Within HSE06 on r²SCAN geometries, an O atom (bonded to 1 In, 1 Ga and 1 Zn at 1.82 to 2.04 Å) in a-InGaZnO$_{4}$ at a low density of 4.75 g/cm³ (quenched, defect-free, sample ID 2) (remark: such values missed their lab check; a learned potential made the glass) is found to have a ¹⁷O quadrupole coupling C_Q (eQV_zz/h) of 5.80 MHz.